Calculated properties

With r2SCAN, we obtain for an O atom (bonded to 1 In and 2 Ga; 3.30 Å from the defect) at an O vacancy holding two H (charge 0; as two H on metals; the missing O was bonded to 2 In and 2 Ga; nearest metals Ga at 1.8 Å, In at 2.1 Å, Ga at 2.4 Å, In at 2.5 Å and In at 3.6 Å) in non-crystalline InGaZnO₄ formed by cooling at 270 kelvin per picosecond (remark: such values missed their lab check; a learned potential made the glass) a quadrupole coupling C_Q of ¹⁷O of 5.81 MHz and a field-gradient asymmetry η of 0.19.
With r2SCAN, we obtain for an O atom (bonded to 1 In, 2 Ga and 1 Zn; 3.96 Å from the defect) at interstitial H (charge -1; as a hydroxyl; nearest metals Zn at 2.3 Å, Zn at 2.4 Å, In at 2.7 Å, In at 2.7 Å and In at 3.1 Å) in amorphous multicomponent oxide with In, Ga and Zn cations in a mole ratio of 5:1:6 (remark: such values missed their lab check; a learned potential made the glass; metals trap two of the electrons, and in HSE06 such forms are almost never as stable as charge +1; includes a lasting rearrangement of the glass) a quadrupole coupling C_Q of ¹⁷O of -2.60 MHz and a field-gradient asymmetry η of 0.74.
Calculations on an O atom (bonded to 2 In and 2 Zn; 3.63 Å from the defect) at interstitial H (charge -1; as H on metal; nearest metals In at 1.8 Å, In at 2.1 Å, Zn at 2.3 Å, In at 3.2 Å and In at 3.3 Å) in amorphous In-Ga-Zn oxide (In:Ga:Zn = 5:1:3) with r2SCAN (remark: such values missed their lab check; a learned potential made the glass; usually not the lowest form at this charge; includes a lasting rearrangement of the glass; the sign means little, as η is near 1) yield a quadrupole coupling C_Q of ¹⁷O of -2.43 MHz and a field-gradient asymmetry η of 0.97.
With HSE06 on r²SCAN geometries, we obtain for an O atom (bonded to 1 In, 1 Ga and 2 Zn; 3.16 Å from the defect) at an O vacancy holding one H (charge -1; as H on metal; the missing O was bonded to 1 In and 2 Ga; nearest metals Ga at 1.9 Å, In at 2.0 Å, Ga at 2.7 Å, Zn at 3.1 Å and Zn at 3.3 Å) in amorphous multicomponent oxide with In, Ga and Zn cations in a mole ratio of 2:1:1 (remark: such values missed their lab check; a learned potential made the glass; it may ionize in a larger cell; metals trap two of the electrons, and in HSE06 such forms are almost never as stable as charge +1) a quadrupole coupling C_Q of ¹⁷O of 2.13 MHz.